DFT results

## gallium aluminum arsenide (Ga2AlAs3) in C222, #21
GAM results
E_form: -0.2 eV atom⁻¹

## α-quartz GeO2 in P3_121, #152, -2% uniaxial deformation along [0001]
HSE06 hybrid DFT results
conduction-band effective mass: 0.42 m_0

## Ni6Se in R-3m
SevenNet-0 (machine-learned potential) results
lowest zone-centre optic mode frequency (negative when imaginary): 54.92 cm-1

## Zn2Si2As3P in C2, #5
GGA-PBEsol results
E_form: -0.2 eV atom⁻¹